{"compound": "gallium zinc oxide (amorphous, 1 Ga per 2 Zn)", "system": "O atom (neighbours Ga at 1.81 Å (which has 4 O), Zn at 1.93 Å (4 O), Zn at 1.95 Å (4 O); 3.37 Å from the defect) at an O vacancy holding one H (charge -1; as H on metal; the missing O was bonded to 2 Ga and 1 Zn; nearest metals Zn at 1.6 Å, Ga at 1.8 Å, Zn at 3.0 Å, Ga at 3.2 Å and Zn at 3.3 Å)", "method": "LAK ΔSCF on r2SCAN geometries", "remark": "not checked against measurements; a learned potential made the glass; metals trap two of the electrons, and in HSE06 such forms are almost never as stable as charge +1; without the cell's charged background, about 0.2 eV higher per unit of positive charge", "O 1s XPS binding energy shift vs. the mean over O atoms in the defect-free film [eV]": 0.23}
{"compound": "H/Si0.5Ge0.5(100)-(2×1) at a coverage of one H on each dimer atom", "system": "etch step (*Ge)Si(OH)3 + H2O(g) → *GeH + Si(OH)4(g) (H2O breaking the last Si-Ge back bond; once the site has reacted with 2 H2O), reacting Si initially has nearest neighbors O at 1.63, 1.64 and 1.64 Å and Ge at 2.39 Å and loses its bond to the one at 2.39 Å, 1.22 nm² cell", "method": "transition-state theory on r2SCAN+rVV10", "remark": "this method missed its lab check on barriers; one random arrangement of the alloy", "log10 of the reaction rate per free site in s⁻¹ from the gas phase at 1 Torr and 25 °C": -10.9, "log10 of the reaction rate per free site in s⁻¹ from the gas phase at 1 Torr and 250 °C": -5.6, "log10 of the reaction rate per free site in s⁻¹ from the gas phase at 1 Torr and 600 °C": -2.7, "log10 of the rate constant in s⁻¹ for reaction from the adsorbed state at 25 °C": -7.8, "log10 of the rate constant in s⁻¹ for reaction from the adsorbed state at 250 °C": 0.5, "log10 of the rate constant in s⁻¹ for reaction from the adsorbed state at 600 °C": 4.8}
{"compound": "gas-phase dissociative electron attachment e⁻ + HfCl3(NEt2) → HfCl3 + NEt2⁻", "method": "B2GP-PLYP-D3(BJ)//ωB97X-D3(BJ)", "remark": "not checked against measurements", "E_th (thermochemical, 0 K) [eV]": 3.70}
{"compound": "gas-phase reaction Al(N(CH3)2)(C2H5)2 → AlH(C2H5)2 + CH3NCH2", "method": "optB88-vdW//PBE0-D3(BJ)", "remark": "not checked against measurements", "enthalpy change for the reaction at 298 K [kJ mol⁻¹]": 176.1}
{"compound": "gas-phase reaction [ZnCl(OiPr)]2 → 2 ZnCl(OiPr)", "method": "a collision-limit estimate on ωB97M-V//PBE0-D3(BJ)", "remark": "not checked against measurements", "log10 of an upper bound on the high-pressure rate constant in s⁻¹ at 200 °C": -2.2, "log10 of an upper bound on the high-pressure rate constant in s⁻¹ at 300 °C": 1.6, "log10 of an upper bound on the high-pressure rate constant in s⁻¹ at 400 °C": 4.2}
{"compound": "I⁻ + Fe(CO)⁺ ion-pair channel of gas-phase FeI(CO) under electron impact", "method": "PBE0-D3(BJ)//ωB97X-D3(BJ)", "remark": "not checked against measurements", "E_th (thermochemical, 0 K) [eV]": 7.42}
{"compound": "C", "space_group": "#227", "system": "vacancy-B pair (Va_{C}–B_{C}), q = -1, S = 1, approx. C3v", "method": "DD-PBE0 on HSE06 geometries", "remark": "such values missed their lab check; not corrected for spin contamination", "spin-spin contribution to the zero-field splitting D [MHz]": 4134, "magnitude of the zero-field splitting parameter E (spin-spin contribution only) [MHz]": 0.00}
{"compound": "clean amorphous HfO2 surface", "system": "reaction Hf(HCOO)* + HCOOH(g) → Hf(HCOO)2* + H* (on O) at a top Hf atom (originally bonded to 5 O), in-plane supercell area: 1.19 nm2", "method": "ωB97M-V//r2SCAN+rVV10", "remark": "not checked against measurements; a state may be metastable; one patch of a glass that a learned potential made", "reaction energy of ligand uptake [eV]": -1.96}
{"compound": "aqueous [Co(C2H2N3)(H2O)5]⁺", "system": "octahedral, quartet, ligand bound by 1 ring N; ligand, in any protonation state: 1,2,4-triazole", "method": "B3LYP-D4/C-PCM with 12 explicit outer waters", "average distance between Co and the coordinating ring N of the ligand [Å]": 2.077, "average Co–OH₂ bond length [Å]": 2.165, "H-bond count with outer waters (solute as donor)": 9, "number of hydrogen bonds accepted from outer-sphere water molecules": 7}
{"compound": "disordered RuO2 layer on Ru(0001), with 3.8 OH per nm² (a model of ruthenium's native oxide)", "system": "HfCl4 adsorbed on a full inhibitor layer of bis(dimethylamino)dimethylsilane (bound by SiMe2(NMe2)2 + H* → SiC4H12N* + C2H7N; 1.9 per nm²), 1.57 nm² cell", "method": "r2SCAN+rVV10", "remark": "not checked against measurements; one patch of a glass that a learned potential made", "molecular ΔE_ads (negative for binding) [eV]": -0.73}
{"compound": "one F atom replacing one O atom in a-InGaZnO4 at a reduced density of 4.75 g/cm³", "system": "O site, original bond lengths Ga–O 1.88 Å, In–O 2.10 and 2.22 Å, Zn–O 2.47 Å, E_F at the CBM, referenced to ½F2 and ½O2", "method": "HISS", "remark": "a learned potential made the glass; not checked against measurements; one site in one model; may include the glass's own relaxation", "E_form, charge state +1 [eV]": -0.23, "E_form, charge state -1 [eV]": 0.04}
{"compound": "decomposition of chemisorbed or physisorbed SiF2N(CH3)2 to surface-bound SiFN(CH3)2 and F on Co/Si-terminated CoSi(100)", "method": "r2SCAN+rVV10//rev-vdW-DF2", "remark": "the same calculation in rev-vdW-DF2 missed its lab check; the slab's lower magnetic state isn't used", "activation energy from the adsorbed reactant [eV]": 1.09}
{"compound": "gas-phase reaction Hf(CH3O)3Cp + Si(OH)2(OSiH3)2 → Hf(OSi(OH)(OSiH3)2)(CH3O)3 + CpH", "system": "second reactant: a molecular model of a geminal silanol; surface modeled: silica", "method": "PW6B95-D3(BJ)//ωB97X-D3(BJ)", "remark": "not checked against measurements", "molar reaction enthalpy Δ_rH at T = 298 K [kJ mol⁻¹]": -21.4}
{"compound": "Ge–Ge bond-breaking reaction between OH⁻ and Ge(GeH3)(SiH3)(OH)-GeH3, a cluster model for SiGe, in water", "system": "explicit solvation by 3 further H2O, 1 mol dm⁻³ etchant, by an associative mechanism", "method": "r2SCAN-D4/SMD//B3LYP-D4", "remark": "this method missed its lab check", "product-complex free energy at 25 °C, referenced to the free reactants [kJ mol⁻¹]": 16.3}
{"compound": "non-crystalline Ta2O5", "system": "reaction Ta-O + H2O → Ta-OH + H-O of one molecule with one Ta-O bond, site selected as typical, Ta–O distance 1.81 Å, first shell of 5 O for the attacked Ta and 2 Ta for the leaving O, Ta–O–Ta = 141°", "method": "r2SCAN+rVV10", "remark": "this method missed its lab check on reaction energies; a learned potential made the glass; the search is unsure in glasses with a metal; the attacked bond doesn't fully break", "reaction energy relative to the gas-phase molecule and the pristine glass (negative = exothermic) [eV]": -0.08}
{"compound": "amorphous oxide with a metal composition of In:Ga:Zn = 4:1:1", "system": "Zn atom (with a share of the trapped electrons; neighbours O at 1.93, 1.94 and 2.15 Å; nearest metal In at 2.64 Å; 1.76 Å from the defect) at an O vacancy holding one H (charge -1; as H on metal; the missing O was bonded to 2 In, 1 Ga and 1 Zn; nearest metals Zn at 1.8 Å, In at 1.8 Å, Zn at 2.5 Å, In at 2.7 Å and In at 3.5 Å)", "method": "r2SCAN ΔSCF", "remark": "not checked against measurements; a learned potential made the glass; it may ionize in a larger cell; metals trap two of the electrons, and in HSE06 such forms are almost never as stable as charge +1; without the cell's charged background, about 0.2 eV higher per unit of positive charge", "Zn 2p XPS binding energy shift vs. the mean over Zn atoms in the defect-free film [eV]": -0.20}
{"compound": "indium zinc oxide (amorphous, 1 In per 1 Zn)", "system": "90 O atoms, defect-free quenched configuration #2", "method": "LAK on r2SCAN geometries", "remark": "such values missed their lab check; a learned potential made the glass", "average absolute nuclear quadrupole coupling constant C_Q of ¹⁷O across all sites [MHz]": 2.51, "average absolute ¹⁷O NQCC (C_Q) across the 15 sites bonded to 3 metal cations [MHz]": 4.24, "average absolute ¹⁷O NQCC (C_Q) across the 75 sites bonded to 4 metal cations [MHz]": 2.17}
{"compound": "W2C", "space_group": "#162", "system": "interstitial Ag (Ag_{i}) diffusion", "method": "HSE06 on r2SCAN geometries", "remark": "not checked against measurements; a hybrid on so coarse a k-mesh is unreliable in a metal", "migration energy in the (001) plane [eV]": 1.51}
{"compound": "gaseous Zr(SiMe3)Cl3", "system": "name: trichloro(trimethylsilyl)zirconium", "method": "ωB97M-V without VV10//ωB97X-D3(BJ)", "permanent electric dipole moment [D]": 1.01}
{"compound": "t-phase Hf0.5Zr0.5O2 (P42/nmc) with 18.8% La (cation-site basis) and 4.69% compensating O vacancies (O-site basis)", "system": "fully relaxed Hf13Zr13La6O61 supercell, one special quasi-random structure", "method": "r2SCAN+rVV10", "remark": "the tetragonal cell is distorted, and is tetragonal only on average; nearer to cubic than to tetragonal", "effective coordination number of La": 7.6, "average bond distance of La to its bonded neighbors [Å]": 2.454, "effective coordination number of Hf": 6.6, "average bond distance of Hf to its bonded neighbors [Å]": 2.132, "effective coordination number of Zr": 6.5, "average bond distance of Zr to its bonded neighbors [Å]": 2.153}
{"compound": "hexagonal RuZrAs", "system": "r²SCAN geometry", "method": "r2SCAN + Boltzmann transport with a constant relaxation time", "remark": "this method missed its lab check on Hall coefficients for a constant mean free path; so anisotropic that a polycrystal's value can lie far from the mean", "low-field Hall coefficient R_0 for H ∥ a at T = 295 K [×10⁻¹⁰ m³/C]": -0.707, "low-field ordinary Hall coefficient R_H at 295 K for B ∥ c [×10⁻¹⁰ m³/C]": 20.4, "directionally averaged low-field Hall coefficient R_0 at T = 295 K [×10⁻¹⁰ m³/C]": 6.34}
{"compound": "dissociative electron attachment to gas-phase LaH2(NH2) forming NH2⁻ and LaH2", "method": "ωB97M-V//ωB97X-D3(BJ)", "remark": "not checked against measurements", "E_th (thermochemical, 0 K) [eV]": 3.60}
{"compound": "amorphous Al2O3 with 7.2 OH per nm²", "system": "reaction O-H* + MoO2Cl2 → O-MoO2Cl* + HCl at a full inhibitor layer of CF3C2H4SH (bound by CF3C2H4SH + OH* → C3H4SF3* + H2O; 2.7 per nm²), 1.11 nm² cell", "method": "optB88-vdW//r2SCAN+rVV10", "remark": "not checked against measurements; an unconfirmed saddle; one patch of a glass that a learned potential made; the slab has a lower form", "apparent activation energy relative to the separated reactants [eV]": -0.07, "activation barrier from the adsorbed state [eV]": 1.36}
{"compound": "a-Si3N4 with 4.3 NH2/nm² and 4.3 NH/nm²", "system": "reaction N-[C2H6ClSi]* + MoO2Cl2 → N-MoOCl2(O[C2H6ClSi])* at a full inhibitor layer of dichlorodimethylsilane (bound by SiMe2Cl2 + H* → SiC2H6Cl* + HCl; 2.6 per nm²), lateral cell area 1.16 nm², under 10 Pa of gas", "method": "transition-state theory on HSE06-D3(BJ)//r2SCAN+rVV10", "remark": "not checked against measurements; an unconfirmed saddle; its edge-sharing tetrahedra may be unusually reactive; one patch of a glass that a learned potential made; the slab has a lower form; with estimated vibrations", "log10(k/s⁻¹) from the adsorbed state at 400 °C": -5.9}